formula  case  theory  remark  result
amorphous GaZnO_x (Ga/Zn = 5/1)  O atom (bonded to 2 Ga and 1 Zn; 2.77 Å from the defect) at interstitial H (charge +1; as a hydroxyl; nearest metals Ga at 2.5 Å, Ga at 2.6 Å, Ga at 2.6 Å, Ga at 2.7 Å and Ga at 3.3 Å)  HSE06 on r2SCAN geometries  such values missed their lab check; a learned potential made the glass; includes a lasting rearrangement of the glass  oxygen-17 quadrupolar coupling C_Q -3.64 MHz
clean In0.5Ga0.5As(110) surface  O atom (bonded to Ru) of intact adsorbed RuO4, adsorbed at a surface density of 0.69 × 10¹⁴ per cm²  r2SCAN ΔSCF on r2SCAN+rVV10 geometries  its lab check passed, but had no case like this; the alloy is an ordered stand-in; a bond of the surface opens; less sure, as electrons probably drifted into a level that the hole pulls down  BE(O 1s) relative to E_vac of the surface prior to adsorption (single-line experimental calibration) 536.00 eV